DFT results

## zinc-blende indium phosphide, (110) face, 8.3-Å-thick slab
HSE06@PBE results
calculated direct band gap: 1.971 eV
expt.: bulk InP (F-43m): band gap = 1.35 eV (300 K)

## wolframite indium niobate, (001) face, 7.8-Å-thick slab
HSE06@PBE results
calculated direct band gap: 4.275 eV

## Hf$_2$ZrS$_2$Se$_4$ (space group Cm)
LDA results
calculated direct band gap: 0.482 eV

## hexagonal cadmium sulfide, (11$\bar{2}$0) face, 10.3-Å-thick slab
GGA-PBEsol results
calculated direct band gap: 1.730 eV
expt.: bulk CdS (P63mc): band gap = 2.4 eV (bulk)

## InGaAlAs$_3$, (100) thin film, t$_{film}$ ≈ 8 Å, surface ∥ parent {100}_tet, P replacing the outermost As
r2SCAN+D3(BJ) results
calculated direct band gap: 1.486 eV

## hexagonal zinc selenide
LDA results
calculated direct band gap: 1.162 eV
expt.: band gap = 2.8 eV (wurtzite, 300 K, direct)

## LaSbO4 (space group Pbcn), (010) surface, 19.4 Å film
HSE06@PBE results
calculated direct band gap: 4.423 eV

## magnesium oxide (space group Fm$\bar{3}$m), (001) face, 4.2-Å-thick slab
PBE+D3 results
calculated direct band gap: 3.666 eV
expt.: bulk MgO (Fm-3m): band gap = 7.8 eV (direct)

## GaAl$_2$SbAs$_2$ (space group P3m1), (11$\bar{2}$0) face, 8.4-Å-thick slab
HSEsol results
calculated direct band gap: 1.868 eV

## Na$_2$PtH$_6$ (space group Fm$\bar{3}$m)
HSE06@PBE results
calculated direct band gap: 5.342 eV

## MoSSe (space group P$\bar{3}$m1), atomically thin sheet, 4L
r2SCAN+rVV10 results
calculated direct band gap: 1.726 eV

## Ga2AsP (space group Cm), (010) surface, 17.6 Å film
PBE+D3(BJ) results
calculated direct band gap: 1.413 eV
expt.: GaP0.5As0.5 (alloy, F-43m): smallest direct gap = 2.04 eV (polycrystal, 1e+17 carriers per cm³, 300 K, electroreflectance)

## BiSb$_3$Se$_2$Te$_4$ (space group Pm)
HSE06@PBE results
calculated direct band gap: 0.424 eV

## zinc oxide (space group F$\bar{4}$3m), (110) face, 11.5-Å-thick slab
HSE06@PBE results
calculated direct band gap: 2.610 eV
expt.: bulk ZnO (zinc blende, F-43m): band gap = 3.27 eV

## barium disulfide (space group C2/c), (010) face, 9.6-Å-thick slab
HSE06@PBE results
calculated direct band gap: 2.763 eV

## SnSi3 (space group R3m)
HSEsol results
calculated direct band gap: 0.940 eV